Within r²SCAN+U+rVV10, CrMoBr2Cl4 [Fdd2] is found to have an E_f of -1.22 eV/atom.